[HSEsol+SOC] (10-10)-oriented Sr2Cu3Al6 surface (space group P-62m), 20.1 Å thick layer (remark: doubtful: it includes the strain energy of another functional's geometry): surface energy = 0.9 J/m²
[r2SCAN] Zn3Cd3SeSTe4 (space group Cm): mean separation ⟨d⟩ between zinc and its 4 closest neighbors = 2.569 Å
[PET-MAD-S 1.6 (machine-learned potential)] Sr6LiMgPd6 (space group C2/m): polycrystalline transverse sound velocity = 1.892 km/s, Debye temperature from elastic constants = 213.6 K
[r2SCAN-L] SrPd2Ga (space group R-3m), neutral vacant Sr site (16-fold site), 48-atom simulation cell, with respect to the elemental phases (remark: doubtful: it includes the strain energy of another functional's geometry): defect formation enthalpy ΔH_f = 1.4 eV